Simulation summary

Al1 Hf5 Zn4 [#123] by r2SCAN -> mean interband ε2 from 800 to 2500 nm 32
Ag5 Sn1 [#5] by r2SCAN -> mean interband ε2 from 800 to 2500 nm 56